Q: What does r2SCAN+rVV10 give for polar orthorhombic (Pca21) ZrO₂ with Zn on 3.12% of the cation sites and compensating vacancies on 1.56% of the O sites ((111) film at +2% biaxial strain, one quasi-random Zr31ZnO63 cell, lowest unconstrained path found for polarization reversal in 32 formula units)?
A: The volume per cation site (at the transition state) is 34.37 Å³ and the calculated band gap (at the transition state) is 4.27 eV.

Task: estimate the r2SCAN+rVV10 result for polar Pca2₁ orthorhombic Hf₀.₅Zr₀.₅O₂ ((011) film at +1% biaxial strain, one quasi-random Hf16Zr16O64 cell, uniform polarization reversal with the polar and spacer layers swapping roles).
Answer: volume per cation site (at the transition state) 34.03 Å³ and calculated band gap (at the transition state) 4.92 eV

Task: estimate the r2SCAN+rVV10 result for polar orthorhombic (Pca21) HfO₂ with Sc on 6.25% of the cation sites and compensating vacancies on 1.56% of the O sites ((111) film at -3% biaxial strain, one quasi-random Hf30Sc2O63 cell, uniform polarization reversal with oxygen crossing the cation planes, through Pbcm).
Answer: volume per cation site (at the transition state) 31.48 Å³ and calculated band gap (at the transition state) 3.55 eV

Q: What does r2SCAN+rVV10 give for wurtzite ZnS alloyed with Ca at 4.17% of the cation sites (stress-free, one quasi-random Zn46Ca2S48 cell, lowest unconstrained path found for polarization reversal in 48 formula units)?
A: The volume per cation site (at the transition state) is 40.28 Å³, the c/a ratio (at the transition state) is 1.638 and the calculated band gap (at the transition state) is 2.73 eV.

Q: What does r2SCAN+rVV10 give for polar orthorhombic (Pca21) HfO₂ with In on 6.25% of the cation sites and compensating vacancies on 1.56% of the O sites ((001) film at -2% biaxial strain, one quasi-random Hf30In2O63 cell, lowest unconstrained path found for polarization reversal in 32 formula units)?
A: The volume per cation site (at the transition state) is 32.36 Å³ and the calculated band gap (at the transition state) is 4.35 eV.

Task: estimate the r2SCAN+rVV10 result for polar orthorhombic (Pca21) Hf₀.₅Zr₀.₅O₂ with Gd on 12.5% of the cation sites and compensating vacancies on 3.12% of the O sites ((001) film at -2% biaxial strain, one quasi-random Hf14Zr14Gd4O62 cell, lowest unconstrained path found for polarization reversal in 32 formula units) (remark: 4f levels left out).
Answer: volume per cation site (at the transition state) 33.53 Å³ and calculated band gap (at the transition state) 3.99 eV

Task: estimate the r2SCAN+rVV10 result for layered hexagonal (held flat) AlN with Zn on 16.7% of the cation sites and Zr on 16.7% of the cation sites (clamped to the wurtzite phase's (0001) plane at 0% biaxial strain, one quasi-random Al32Zn8Zr8N48 cell).
Answer: volume per cation site 20.85 Å³, c/a ratio 1.442 and mean in-plane stress (positive if tensile) -23.6 GPa

Task: estimate the r2SCAN+rVV10 result for antipolar orthorhombic HfO₂ (Pbca) with 6.25% of the cations replaced by Y and 3.12% of the anions by H (stress-free, one quasi-random Hf30Y2O62H2 cell).
Answer: volume per cation site 33.16 Å³

Q: What does r2SCAN+rVV10 give for ZnO in the flat-layer P6_3/mmc-type hexagonal structure (planarity imposed), 8.33% of cation sites occupied by Mn (stress-free, one quasi-random Zn44Mn4O48 cell)?
A: The volume per cation site is 22.62 Å³, the c/a ratio is 1.297 and the net spin moment of the cell (from a start with parallel spins) is 20 μB.

Q: What does r2SCAN+rVV10 give for polar orthorhombic (Pca21) HfO2 with Gd on 12.5% of the cation sites and compensating vacancies on 3.12% of the O sites ((111) film at 0% biaxial strain, one quasi-random Hf28Gd4O62 cell, lowest unconstrained path found for polarization reversal in 32 formula units) (remark: 4f levels left out)?
A: The volume per cation site (at the transition state) is 33.99 Å³ and the calculated band gap (at the transition state) is 4.45 eV.

Q: What does r2SCAN+rVV10 give for ZrO₂:(Mg,Nb) in the polar Pca2₁ phase, on 6.25% and 12.5% of cation sites respectively (stress-free, one quasi-random Zr26Nb4Mg2O64 cell)?
A: The volume per cation site is 33.43 Å³ and the mean polar displacement of the anions from their fluorite sites is 0.276 Å.

Q: What does r2SCAN+rVV10 give for Hf₀.₅Zr₀.₅O₂ (Pca2₁) doped with Sn at 6.25% of the cation sublattice ((111) film at -2% biaxial strain, one quasi-random Hf15Zr15Sn2O64 cell, uniform polarization reversal with the polar and spacer layers swapping roles)?
A: The volume per cation site (at the transition state) is 33.36 Å³ and the calculated band gap (at the transition state) is 4.47 eV.

Task: estimate the r2SCAN+rVV10 result for polar orthorhombic (Pca21) HfO₂ with N on 3.12% of the anion sites and compensating vacancies on 1.56% of the O sites ((001) film at -2% biaxial strain, Hf32O61N2 cell, uniform polarization reversal with the polar and spacer layers swapping roles).
Answer: volume per cation site (at the transition state) 32.30 Å³ and calculated band gap (at the transition state) 3.87 eV

Task: estimate the r2SCAN+rVV10 result for ZrO₂:(La,Nb) in the polar Pca2₁ phase, on 6.25% and 6.25% of cation sites respectively ((001) film at -2% biaxial strain, one quasi-random Zr28La2Nb2O64 cell, uniform polarization reversal with oxygen crossing the cation planes, through Pbcm).
Answer: volume per cation site (at the transition state) 33.38 Å³ and calculated band gap (at the transition state) 3.64 eV

Task: estimate the r2SCAN+rVV10 result for HfO₂:(Ca,Nb) in the polar Pca2₁ phase, on 6.25% and 12.5% of cation sites respectively (stress-free, one quasi-random Hf26Nb4Ca2O64 cell, lowest unconstrained path found for polarization reversal in 32 formula units).
Answer: volume per cation site (at the transition state) 33.32 Å³ and calculated band gap (at the transition state) 3.34 eV

Q: What does r2SCAN+rVV10 give for polar orthorhombic (Pca21) HfO₂ with La on 6.25% of the cation sites and compensating vacancies on 1.56% of the O sites (clamped to the polar phase's (001) plane at -2% biaxial strain, in its own lowest orientation, one quasi-random Hf30La2O63 cell)?
A: The volume per cation site is 33.68 Å³ and the mean in-plane stress (positive if tensile) is -1.1 GPa.

Task: estimate the r2SCAN+rVV10 result for HfO₂ + 3.12 at.% Ba + 6.25 at.% Nb (cation basis), orthorhombic Pbca, antipolar (stress-free, one quasi-random Hf29Nb2BaO64 cell).
Answer: volume per cation site 33.22 Å³

Task: estimate the r2SCAN+rVV10 result for (Li, Ti)-codoped w-AlN with Li on 8.33% and Ti on 16.7% of cation sites (stress-free, one quasi-random Al36Ti8Li4N48 cell, uniform polarization reversal through the layered hexagonal structure).
Answer: volume per cation site (at the transition state) 20.32 Å³, c/a ratio (at the transition state) 1.315 and calculated band gap (at the transition state) 1.36 eV

Task: estimate the r2SCAN+rVV10 result for Hf₀.₅Zr₀.₅O₂ (Pca2₁) doped with Ti at 12.5% of the cation sublattice ((111) film at 0% biaxial strain, one quasi-random Hf14Zr14Ti4O64 cell, uniform polarization reversal with the polar and spacer layers swapping roles) (remark: another path to the same state is lower).
Answer: volume per cation site (at the transition state) 34.35 Å³ and calculated band gap (at the transition state) 3.69 eV

Task: estimate the r2SCAN+rVV10 result for GaN:Ca,Si (16.7 and 16.7 cat%, respectively), layered hexagonal structure with the layers fixed flat (clamped to the wurtzite phase's (0001) plane at +2% biaxial strain, one quasi-random Ga32Ca8Si8N48 cell).
Answer: volume per cation site 22.92 Å³, c/a ratio 1.476 and mean in-plane stress (positive if tensile) -7.1 GPa

Task: estimate the r2SCAN+rVV10 result for antipolar orthorhombic (Pbca) ZrO2 (clamped to the polar phase's (101) plane at +3% biaxial strain, in its own lowest orientation).
Answer: volume per cation site 34.45 Å³ and mean in-plane stress (positive if tensile) 6.5 GPa

Q: What does r2SCAN+rVV10 give for polar orthorhombic (Pca21) Hf0.75Zr0.25O2 with Sc on 6.25% of the cation sites and compensating vacancies on 1.56% of the O sites (stress-free, one quasi-random Hf23Zr7Sc2O63 cell, lowest unconstrained path found for polarization reversal in 32 formula units)?
A: The volume per cation site (at the transition state) is 33.04 Å³ and the calculated band gap (at the transition state) is 3.94 eV.

Q: What does r2SCAN+rVV10 give for non-polar orthorhombic (Pbcn) HfO2 with Mg on 6.25% of the cation sites and W on 6.25% of the cation sites (stress-free, one quasi-random Hf28Mg2W2O64 cell)?
A: The volume per cation site is 36.06 Å³.

Task: estimate the r2SCAN+rVV10 result for polar orthorhombic (Pca21) HfO₂ with Ba on 6.25% of the cation sites and compensating vacancies on 3.12% of the O sites ((001) film at -2% biaxial strain, one quasi-random Hf30Ba2O62 cell, uniform polarization reversal with oxygen crossing the cation planes, through Pbcm).
Answer: volume per cation site (at the transition state) 32.85 Å³ and calculated band gap (at the transition state) 4.03 eV